{"compound": "orthorhombic Pca2₁ Hf0.5Zr0.5O2", "system": "coherent with the (101) plane of the polar phase at +2% biaxial strain, in its own most stable orientation, one SQS supercell (Hf16Zr16O64)", "method": "r2SCAN", "remark": "not checked against measurements", "theoretical band-gap energy [eV]": 4.49}
{"compound": "wurtzite-type AlN with zinc substituted on 8.33% and zirconium on 8.33% of the cation sites", "system": "(0001) film, +3% biaxial strain, one Al40Zn4Zr4N48 SQS, lowest-barrier unconstrained switching path found, 48 f.u.", "method": "HSE06 on r2SCAN+rVV10 geometries", "theoretical band-gap energy (at the transition state) [eV]": 3.34}
{"compound": "bilayer of GaSe-type Ga2SSe (Se-Ga-Ga-S from the bottom) on GaS in AbbA CbbC stacking", "system": "sites labeled bottom to top, uppercase for anions and lowercase for cations, strained to the same lattice parameter", "method": "optB86b-vdW", "remark": "not checked against measurements", "theoretical band-gap energy [eV]": 1.81}
{"compound": "tetragonal (P42/nmc) HfO2 with Tm on 6.25% of the cation sites and compensating vacancies on 1.56% of the O sites", "system": "stress-free, one quasi-random Hf30Tm2O63 cell", "method": "r2SCAN", "remark": "not checked against measurements; the tetragonal cell has distorted in this method; 4f levels left out", "theoretical band-gap energy (counting any defect levels) [eV]": 4.95}